Computed values

* rhombohedral InVO3 (R3c, no. 161): PET-OMat-S (machine-learned potential) bulk modulus 172 GPa